| crystal | symmetry | system | functional | result |
|---|---|---|---|---|
| ScVCr₂O₆ | R3, no. 146 | neutral Sc antisite on the vanadium site (Sc_{V}), supercell of 40 atoms | hybrid DFT (HSE06) | calculated largest Eg near the Fermi energy 2.904 eV; calculated ε(lowest unoccupied) − ε(highest occupied) 2.904 eV; net spin magnetisation per cell 18 μ_B; maximum spin magnetic moment on a single atom 2.593 μ_B |
| MgBeSi2P4 | I-4 | - | DFT-PBEsol | ΔHf -0.35 eV/atom |